Simulation summary

With LDA, we obtain for monoclinic P21/c ZrO₂ with 6.25% cation-site Gd doping and 1.56% of O sites vacant for charge compensation (fully relaxed, single Zr₃₀Gd₂O₆₃ SQS) (remark: not checked against measurements) an average ion-clamped dielectric constant ε∞ of 5.20.

Calculations on t-ZrO₂ (space group P42/nmc) co-doped with 6.25% Gd and 3.12% Ce on cation sites plus 1.56% compensating V_O per O site (fully relaxed, single Zr₂₉Gd₂CeO₆₃ SQS) with LDA (remark: not checked against measurements) yield an average ion-clamped dielectric constant ε∞ of 5.60.

With r2SCAN+rVV10, we obtain for tetragonal (P42/nmc) Hf0.5Zr0.5O2 with Er on 18.8% of the cation sites and compensating vacancies on 4.69% of the O sites (stress-free, one quasi-random Hf13Zr13Er6O61 cell) (remark: not checked against measurements; the tetragonal cell is distorted, and is tetragonal only on average; nearer to cubic than to tetragonal) an average ion-clamped dielectric constant ε∞ of 4.74.

Calculations on Hf₀.₅Zr₀.₅O₂ in the tetragonal P42/nmc structure with Be replacing 3.12% of the cations, charge-balanced by vacancies on 1.56% of the O sites (fully relaxed, single Zr₁₆Hf₁₅BeO₆₃ SQS) with r²SCAN (remark: not checked against measurements; the tetragonal cell is distorted, and is tetragonal only on average; the cell is held, and may deform if free) yield an average ion-clamped dielectric constant ε∞ of 4.81.

Calculations on HfO₂ in the tetragonal P42/nmc structure with Gd replacing 6.25% of the cations, charge-balanced by vacancies on 1.56% of the O sites (Hf₃₀Gd₂O₆₃ SQS supercell, one configuration, matched to the polar phase's (001) plane at -2% biaxial strain, own lowest-energy orientation) with r2SCAN+rVV10 (remark: not checked against measurements) yield an average ion-clamped dielectric constant ε∞ of 4.74.

With HSE, we obtain for (Al, Ta)-codoped t-HfO₂ (P42/nmc) with dopants on 12.5% and 12.5% of cation sites, respectively (fully relaxed, single Hf₂₄Al₄Ta₄O₆₄ SQS) (remark: not checked against measurements; the tetragonal cell is distorted, and is tetragonal only on average) an average ion-clamped dielectric constant ε∞ of 4.31.

With GGA-PBEsol, we obtain for (Sc, V)-codoped t-ZrO₂ (P42/nmc) with dopants on 9.38% and 9.38% of cation sites, respectively (fully relaxed, single Zr₂₆Sc₃V₃O₆₄ SQS) (remark: not checked against measurements; the cell is held, and may deform if free) an average ion-clamped dielectric constant ε∞ of 5.71.

Calculations on monoclinic P21/c ZrO₂ with 18.8% cation-site Sc doping and 4.69% of O sites vacant for charge compensation (fully relaxed, single Zr₂₆Sc₆O₆₁ SQS) with r2SCAN+rVV10 (remark: not checked against measurements) yield an average ion-clamped dielectric constant ε∞ of 4.70.